Relaxed structures from a DFT study of the reaction O-AlMeCl* + NH3 → O-AlMe(NH2)* + HCl (co-reactant's ligand exchange; following O-H* + AlMe2Cl → O-AlMeCl* + CH4; the grafted Al is bonded to one O and one OH of the surface) on α-cristobalite SiO2(101) with 4.9 single silanols per nm²

They can include metastable forms, forms that only their symmetry keeps from distorting, and reference structures, such as a clean host or a free molecule. Many lattices were held, and may come from another functional. Learned potentials proposed many of the starting structures, and made any amorphous part.

A slab (1 Al, 1 C, 20 H, 1 N, 64 O and 32 Si atoms), relaxed in r2SCAN+rVV10 with the first 40 atoms held:
119
Lattice="12.8567 0 0 -2.0524 12.6918 0 0 0 25" pbc="T T F"
H 7.08 2.814 6
H 3.353 5.987 6
H -0.375 9.16 6
H 8.755 12.333 6
H 1.73 0.184 6.474
H 10.859 3.357 6.474
H 7.132 6.53 6.474
H 3.405 9.703 6.474
O 5.86 1.102 7.332
O 2.133 4.275 7.332
O 11.262 7.448 7.332
O 7.535 10.621 7.332
Si 6.589 2.542 7.355
Si 2.862 5.715 7.355
Si -0.866 8.888 7.355
Si 8.264 12.061 7.355
Si 2.254 0.295 7.843
O 9.267 0.518 7.774
Si 11.383 3.467 7.843
O 5.539 3.691 7.774
Si 7.656 6.64 7.843
O 1.812 6.864 7.774
Si 3.929 9.813 7.843
O 10.941 10.037 7.774
O 0 2.816 7.898
O 9.129 5.989 7.898
O 5.402 9.162 7.898
O 1.675 12.335 7.898
Si 5.232 0.017 8.345
O 2.383 1.84 8.29
Si 1.505 3.19 8.345
O 11.512 5.013 8.29
Si 10.634 6.363 8.345
O 7.785 8.186 8.29
Si 6.907 9.536 8.345
O 4.058 11.358 8.29
O 7.806 2.577 8.414
O 4.078 5.75 8.414
O 0.351 8.923 8.414
O 9.481 12.096 8.414
Si 9.101 1.722 8.845
O 10.411 2.669 8.867
Si 5.377 4.89 8.854
O 6.682 5.845 8.866
Si 1.652 8.07 8.858
O 2.96 9.015 8.865
Si 10.776 11.24 8.853
O -0.774 12.19 8.869
O 5.313 0.635 9.826
O 1.547 3.787 9.847
O 10.685 6.98 9.835
O 6.926 10.166 9.83
O 8.858 1.164 10.338
O 5.165 4.315 10.347
O 1.448 7.551 10.378
O 10.524 10.697 10.357
O 9.214 5.273 11.196
O 1.765 11.641 11.179
Si 4.614 0.36 11.25
O 0.083 2.115 11.271
Si 0.923 3.507 11.304
Si 10.009 6.683 11.263
O 5.522 8.463 11.257
Si 6.281 9.896 11.282
O 3.609 1.589 11.528
O -0.093 4.724 11.645
O 8.993 7.883 11.614
O 5.255 11.086 11.643
Si 9.365 1.332 11.859
Si 5.639 4.484 11.887
Si 1.932 7.765 11.913
Si 11.042 10.83 11.884
O 10.83 0.669 11.996
O -0.335 10.225 12.01
O 7.128 3.878 12.078
O 3.395 7.124 12.124
O 9.527 2.888 12.295
Si 8.664 4.256 12.339
O 5.749 6.046 12.296
O 5.741 0.334 12.415
Si 12.347 1.069 12.353
O 11.152 6.637 12.413
Si 4.949 7.446 12.391
O 2.018 9.306 12.38
O 7.466 9.9 12.385
Si 1.177 10.702 12.379
O -1.733 12.376 12.386
O 2.047 3.459 12.458
O 8.332 0.573 12.828
Si 3.401 2.6 12.789
O 4.621 3.676 12.837
Si -0.32 5.875 12.752
O 0.891 6.932 12.848
Si 8.76 9.01 12.755
Si 5.045 12.22 12.789
O 10.041 9.996 12.852
O 8.839 4.992 13.795
O 1.262 11.495 13.755
O 12.483 1.702 13.86
O 5.116 8.126 13.86
H -0.424 2.661 13.964
O 3.257 1.758 14.127
H 9.699 4.88 14.216
O -0.52 5.109 14.192
H 8.604 7.318 14.199
H 6.017 8.247 14.188
O 8.433 8.269 14.17
O 4.968 11.564 14.264
H 4.466 10.749 14.366
Al 3.305 0.168 14.846
H 0.018 5.424 14.922
H 0.8 0.675 14.961
H -1.003 11.806 15.412
N 1.422 0.057 15.499
H 5.486 0.09 16.18
C 2.372 12.686 16.427
H 1.341 0.32 16.477
H 2.253 11.716 16.925
H 4.205 0.77 17.171
